1. w-AlN, vacancy–Si complex (V_N–Si_Al), charge -3, spin 1/2, about Cs symmetry, nucleus: Al with 4 N at 1.83 to 2.03 Å, 2.77 Å from the atom with the most spin: r²SCAN on HSE06 geometries (remark: the sign means little, as η is near 1) ²⁷Al nuclear quadrupole coupling constant (NQCC) 8.75 MHz